DFT results

Q: What does rVV10 give for a neutral Te vacancy (site 3 of 9) in InSb5Te9 (P3m1) (45-atom cell)?
A: The calculated gap between filled and empty levels is 0.088 eV.

Q: What does PBEsol+U give for a neutral Zn interstitial in Cd5ZnS5Te (P3m1) (36-atom cell)?
A: The calculated gap between filled and empty levels is 0.129 eV.